Computed values

Q: What does r²SCAN+rVV10 give for the reaction N-H* + HfCp2Cl2 → N-Hf(C5H5)2Cl* + HCl (HfCp2Cl2 = dichlorobis(cyclopentadienyl)hafnium) on a-Si3N4 surface bearing 4.3 NH2 groups and 4.3 NH groups per nm² (simulation cell cross-section 1.16 nm²) (remark: its edge-sharing tetrahedra may be unusually reactive; one patch of a glass that a learned potential made; the slab has a lower form)?
A: The bond distance of the new Hf-N bond in the final state is 2.05 angstrom.